Simulation summary

V4MoPt5 [P4/mmm] by hybrid DFT (HSE06) -> electronic density of states near the Fermi level (within about 0.2 eV) 0.466 states/eV per atom
MnIr₃Al₂(10-10) slab [P-3m1, trigonal], 3.7 Å thick by DFT (PBEsol) -> electronic density of states near the Fermi level (within about 0.2 eV) 0.997 states/eV per atom, spin polarization around the Fermi energy 31.77 %, largest local spin magnetic moment μ_spin 3.226 μ_B
In₂Ga₂Al₃N₇ [R3m, rhombohedral], neutral In vacancy (site 1 of 2), relative to the pure elements, supercell of 42 atoms by r²SCAN+rVV10 -> formation enthalpy 5.74 eV
ordered BiI₀.₅Br₂.₅ [P1, triclinic] by rVV10 -> isotropic shear modulus μ (Hill approximation) 6.20 GPa, isotropic Young's modulus in the Voigt–Reuss–Hill (VRH) scheme 16.09 GPa, highest Γ-point phonon frequency of the simulation cell 154.2 cm-1, mixing energy relative to BiBr₃ and BiI₃ in the R-3 structure 2.791 meV atom⁻¹, VRH Poisson's ratio 0.298
ZrTi3Pd12 [P4/mmm], neutral Zr-on-Pd antisite (site 1 of 5), 32-atom cell, from the pure elements by r²SCAN+SOC (remark: doubtful: it includes the strain energy of another functional's geometry) -> formation enthalpy 2.10 eV
Ba₂CoB₂O₆(0 1 0) slab [C2/m, monoclinic], 7.9 Å thick by hybrid DFT (HSE06) (remark: not the ground state) -> average distance from each atom to its closest neighbor 1.646 Å, z_max − z_min of the slab's atomic positions 7.644 Å, minimum interatomic distance 1.345 Å
scheelite-type calcium molybdate(0 0 1) slab, 8.5 Å thick by DFT (PBEsol) -> surface energy σ 0.47 J/m²
strontium metatantalate(0 1 0) slab [C2/m, monoclinic], 7.7 Å thick by DFT (PBEsol) -> surface energy σ 0.89 J/m²
Ca₂Au₈Sn [P-1, triclinic] by r²SCAN-L -> electronic density of states near the Fermi level (within about 0.4 eV) 0.341 states/eV per atom
Y₃Ta₆ON₁₁ [Cm, monoclinic], mid pair by DFT (PBEsol) (remark: doubtful: the reference from which the result counts may be unsound) -> pair interaction energy (negative = attractive) -0.055 eV
TaW₃Se₅Te₃ [Pm, monoclinic], neutral Te vacancy (next to 3 W), relative to the pure elements, supercell of 24 atoms by BEEF-vdW (remark: doubtful: it includes the strain energy of another functional's geometry) -> formation enthalpy 2.43 eV
In₂Ga₄Te₃S₃, nanosheet by vdW-DF-C09 (remark: doubtful) -> electron affinity 4.05 eV
A15 Ta₃Au, Y replacing Au, sublattice concentration 1/8 by r²SCAN+SOC -> energy of substitution 2.55 eV
InAu₂Sb(11-20) slab [R-3m, rhombohedral], 8.3 Å thick by PET-OMAD-S (machine-learned potential) -> surface energy σ 0.49 J/m²
Ca₄GeS₅ [I4, tetragonal] by PET-OMAD-S (machine-learned potential) -> bulk modulus K 57 GPa
Fe₈Pt(1 0 0) slab [I4/mmm, tetragonal], 17.1 Å thick by vdW-DF2 -> electronic density of states near the Fermi level (within about 0.2 eV) 1.210 states/eV per atom, spin polarization around the Fermi energy -0.41 %, largest local spin magnetic moment μ_spin 2.750 μ_B
Pt₂Pd₄GeSi₂ [P1, triclinic], Cu replacing Pt (3-fold site), sublattice concentration 1/6 by DFT (r2SCAN) -> electronic density of states near the Fermi level (within about 0.4 eV) 0.176 states/eV per atom
UNiPt₄ [F-43m, cubic] by DFT (PBEsol) -> volume per atom 16.5 Å³ per atom
GaAl₃N₂As₂ [P3m1, trigonal], Ge replacing As (next to 4 Al), sublattice concentration 1/8 by hybrid DFT (HSE06) -> electronic density of states near the Fermi level (within about 0.4 eV) 0.094 states/eV per atom
Sc₂HfN₃ [P-3m1, trigonal], neutral C interstitial defect, supercell of 24 atoms by MN15-L -> electronic density of states near the Fermi level (within about 0.4 eV) 0.168 states/eV per atom
RbZn2BO3Br2 [R32], neutral B vacancy, 36-atom cell by r²SCAN+D3(BJ)-ATM -> cell spin magnetic moment 3 μ_B, largest local spin magnetic moment μ_spin 0.888 μ_B
AgAlS₂O₈ [C2/m, monoclinic] by DFT-LDA (remark: doubtful) -> harmonic mean of the directional hole effective masses 3.383 m₀
BaIr₂Sn₂ [Cmme, orthorhombic], Pt replacing Ir (4-fold site), sublattice concentration 1/12 by DFT (r2SCAN) -> electronic density of states near the Fermi level (within about 0.4 eV) 0.599 states/eV per atom
In₃Ga₂PSb₄ [R3m, rhombohedral], Te replacing Sb (site 2 of 4), sublattice concentration 1/16 by DFT (r2SCAN) -> energy of substitution 0.02 eV